{"formula": "zirconium platinum silicide ZrPtSi", "sg": "#216", "case": "at the lattice parameters of TiPtSi", "xc": "DFT-r2SCAN", "shear modulus (Hill average) [GPa]": 85.33, "Young's modulus (Hill average) [GPa]": 231.7, "elastic constant C11 [GPa]": 364.8, "elastic constant C12 [GPa]": 224.6, "elastic constant C44 [GPa]": 97.33}
{"formula": "scandium yttrium aluminum oxide Sc2YAlO6", "sg": "#146", "xc": "SevenNet-l3i5 (machine-learned potential)", "shear modulus (Hill average) [GPa]": 75.83, "Young's modulus (Hill average) [GPa]": 196.8, "elastic constant C11 [GPa]": 303.1, "elastic constant C12 [GPa]": 149.7, "elastic constant C13 [GPa]": 94.13, "elastic constant C33 [GPa]": 216.6}
{"formula": "In4GaAsSb4", "sg": "#8", "xc": "MACE-MPA-0 (machine-learned potential)", "shear modulus (Hill average) [GPa]": 19.14, "Young's modulus (Hill average) [GPa]": 50.04, "Poisson's ratio (Hill average)": 0.307, "Vickers hardness (empirical estimate) [GPa]": 2.891, "longitudinal speed of sound in a polycrystal [km/s]": 3.561, "transverse speed of sound in a polycrystal [km/s]": 1.879}
{"formula": "tantalum tungsten niobium phosphide TaWNbP3", "sg": "#8", "xc": "PET-OMAD-S (machine-learned potential)", "shear modulus (Hill average) [GPa]": 114.0, "Young's modulus (Hill average) [GPa]": 288.3, "Poisson's ratio (Hill average)": 0.265, "longitudinal speed of sound in a polycrystal [km/s]": 5.923, "transverse speed of sound in a polycrystal [km/s]": 3.352, "elastic Debye temperature [K]": 449.8}
{"formula": "B2NP", "sg": "#156", "xc": "PET-OMAD-S (machine-learned potential)", "shear modulus (Hill average) [GPa]": 161.8, "Young's modulus (Hill average) [GPa]": 387.4, "elastic constant C11 [GPa]": 378.6, "elastic constant C12 [GPa]": 83.35, "elastic constant C13 [GPa]": 108.9, "elastic constant C33 [GPa]": 618.4}
{"formula": "In8P3As5", "sg": "#6", "xc": "PET-OMat-S+D3(BJ) (machine-learned potential)", "shear modulus (Hill average) [GPa]": 26.86, "Young's modulus (Hill average) [GPa]": 69.60, "Poisson's ratio (Hill average)": 0.296, "Vickers hardness (empirical estimate) [GPa]": 4.055, "longitudinal speed of sound in a polycrystal [km/s]": 4.201, "transverse speed of sound in a polycrystal [km/s]": 2.263}
{"formula": "ZrSSe", "sg": "#156", "xc": "rev-vdW-DF2", "shear modulus (Hill average) [GPa]": 24.59, "Young's modulus (Hill average) [GPa]": 59.86, "elastic constant C11 [GPa]": 120.8, "elastic constant C12 [GPa]": 24.96, "elastic constant C13 [GPa]": 8.77}
{"formula": "tantalum niobium oxide TaNb3O8", "sg": "#12", "xc": "MACE-MPA-0 (machine-learned potential)", "shear modulus (Hill average) [GPa]": 71.81, "Young's modulus (Hill average) [GPa]": 195.1}
{"formula": "BC8 Si", "xc": "spline MEAM (force field)", "shear modulus (Hill average) [GPa]": 83.14, "Young's modulus (Hill average) [GPa]": 213.5, "energy relative to the C2/m structure [meV/atom]": 24.96, "Poisson's ratio (Hill average)": 0.284, "Vickers hardness (empirical estimate) [GPa]": 12.55, "longitudinal speed of sound in a polycrystal [km/s]": 10.08, "measured": "Si (Fd-3m): shear modulus = 68.1 GPa (treated as isotropic solid), Young's modulus = 163 GPa, longitudinal speed of sound = 8430 m/s, or 8.43 km/s; Si (cubic, Fd-3m): Poisson's ratio = 0.28, Knoop hardness = 1150 kgf/mm², or 11.28 GPa (298 K)"}
{"formula": "B1 InN", "xc": "GFN1-xTB (tight binding)", "shear modulus (Hill average) [GPa]": 72.00, "Young's modulus (Hill average) [GPa]": 180.9, "elastic constant C11 [GPa]": 288.3, "elastic constant C12 [GPa]": 41.67, "elastic constant C44 [GPa]": 49.45, "Poisson's ratio (Hill average)": 0.257}
{"formula": "gallium aluminum nitride GaAl2N3", "sg": "#119", "xc": "DFT-PBEsol", "shear modulus (Hill average) [GPa]": 114.3, "Young's modulus (Hill average) [GPa]": 287.5, "elastic constant C11 [GPa]": 390.5, "elastic constant C12 [GPa]": 49.34, "elastic constant C13 [GPa]": 155.5}
{"formula": "lithium silver hydride LiAgH2", "sg": "#166", "xc": "DFT (LDA)", "shear modulus (Hill average) [GPa]": 31.69, "Young's modulus (Hill average) [GPa]": 83.00, "elastic constant C11 [GPa]": 128.0, "elastic constant C12 [GPa]": 64.58, "elastic constant C13 [GPa]": 35.15, "elastic constant C33 [GPa]": 129.9}
{"formula": "InAlAsBi", "sg": "#160", "xc": "DFT (LDA)", "remark": "doubtful", "shear modulus (Hill average) [GPa]": 25.22, "Young's modulus (Hill average) [GPa]": 65.21, "elastic constant C11 [GPa]": 90.09, "elastic constant C12 [GPa]": 39.16, "elastic constant C13 [GPa]": 28.33, "elastic constant C33 [GPa]": 100.5}
{"formula": "hafnium niobium phosphide HfNbP2", "sg": "#164", "case": "ordered, space group P-3m1, 25% unlike pairs", "xc": "PET-MAD-S 1.6 (machine-learned potential)", "shear modulus (Hill average) [GPa]": 82.77, "Young's modulus (Hill average) [GPa]": 210.7, "highest zone-centre vibration of the computed cell [cm⁻¹]": 417.4, "energy relative to the P-6m2 order [meV/atom]": 8.125}
{"formula": "barium zirconium niobium oxide Ba3ZrNb2O9", "sg": "#164", "xc": "MACE-MPA-0 (machine-learned potential)", "shear modulus (Hill average) [GPa]": 72.21, "Young's modulus (Hill average) [GPa]": 186.8, "elastic constant C11 [GPa]": 242.4, "elastic constant C12 [GPa]": 99.60, "elastic constant C13 [GPa]": 109.6, "elastic constant C33 [GPa]": 231.8}
{"formula": "Cd6S2Se3Te", "sg": "#156", "xc": "DFT-PBEsol", "shear modulus (Hill average) [GPa]": 14.38, "Young's modulus (Hill average) [GPa]": 39.48, "elastic constant C11 [GPa]": 71.91, "elastic constant C12 [GPa]": 45.68, "elastic constant C13 [GPa]": 37.51, "elastic constant C33 [GPa]": 82.46}